First-principles data

Co₂ZrSi₂ [#139], -1.5% (001) biaxial strain by DFT (PBEsol) -> computed E_gap 0.00 eV